Simulation summary

DFT (PBEsol) gives Mg3SeTe2 in P3m1 a mh* (harmonic average over directions) of 0.516 m_e.